First-principles data

W3Te2Se2S2 (space group #156) | r2SCAN+rVV10 | crystal density 8.66 g/cm^3